DFT results

Formula & Symmetry & Theory & Electron effective mass m* [m_0] \\
\hline
UCa$_{2}$N$_{3}$ & Immm & r²SCAN & 1.40 \\
C$_{16}$H$_{17}$BrO$_{4}$ & P2$_{1}$ & r²SCAN+rVV10 & 18.00 \\
Mn$_{2}$Sb$_{3}$O$_{5}$I$_{3}$ & P$\bar{1}$ & r²SCAN+U+rVV10 & 1.10 \\
TlK$_{3}$Cs$_{2}$Cl$_{6}$ & C2/m & r²SCAN+rVV10 & 1.10 \\
BaCu4TiO(PO4)4 & P4212 & r²SCAN & 9.50 \\
TlFePaO5 & P-1 & r²SCAN+U & 1.90 \\
C$_{2}$H$_{8}$AgAsF$_{6}$N$_{2}$ & Pnma & r²SCAN+rVV10 & 2.10 \\
MgBaO$_{2}$ & Cmcm & r²SCAN & 0.57 \\
Pu$_{3}$NpRb$_{4}$O$_{8}$ & R$\bar{3}$m & r²SCAN & 14.00 \\
NbNaCs$_{2}$I$_{6}$ & Fm$\bar{3}$m & r²SCAN+rVV10 & 6.20 \\
NbNiBiO$_{5}$ & P$\bar{1}$ & r²SCAN+U & 2.70 \\
BaLa2In2S7 & Pbam & r²SCAN & 0.28 \\
AgNa$_{4}$At$_{5}$ & R$\bar{3}$m & r²SCAN+rVV10 & 0.21 \\
C$_{10}$H$_{9}$BrRu & P2$_{1}$/m & r²SCAN+rVV10 & 2.20 \\
In$_{2}$Ba$_{2}$O$_{5}$ & C2/c & r²SCAN & 0.28 \\
ZnSrBaN$_{2}$ & I4mm & r²SCAN & 0.72 \\
CrCdRbBr$_{6}$ & P312 & r²SCAN+U+rVV10 & 8.50 \\
SnLiNa$_{2}$Br$_{6}$ & R3 & r²SCAN+rVV10 & 5.90 \\
PbFr$_{2}$Br$_{2}$Cl$_{2}$ & I4/mmm & r²SCAN+rVV10 & 0.41 \\
Tl$_{3}$ICl$_{2}$ & Immm & r²SCAN+rVV10 & 0.36 \\
CuBaBr$_{5}$ & C2/c & r²SCAN+rVV10 & 0.64 \\
VAg$_{2}$TlS$_{4}$ & I$\bar{4}$2m & r²SCAN & 0.41 \\
Al$_{2}$Ga$_{4}$O$_{9}$ & P$\bar{3}$c1 & r²SCAN & 0.32 \\
In$_{2}$K$_{2}$Sb$_{2}$O & C2/m & r²SCAN+rVV10 & 0.26 \\
Tc$_{2}$HgSrO$_{8}$ & P$\bar{3}$m1 & r²SCAN+rVV10 & 2.00 \\
NiMg$_{3}$Cl$_{8}$ & R$\bar{3}$m & r²SCAN+U+rVV10 & 5.00 \\
SnBiLiTe$_{3}$ & P3m1 & r²SCAN+rVV10 & 0.24 \\
FeNiSe$_{4}$ & P2$_{1}$/c & r²SCAN & 0.53 \\
KLi3Ca4Cl12 & Im-3 & r²SCAN+rVV10 & 0.46 \\
CdGdKTe$_{3}$ & Cmcm & r²SCAN+rVV10 & 37.00 \\
Nd$_{2}$V$_{2}$O$_{4}$(SeO$_{3}$)$_{4}$·H$_{2}$O & C2/c & r²SCAN & 16.00 \\
CaMgSnF6 & P312 & r²SCAN & 0.86 \\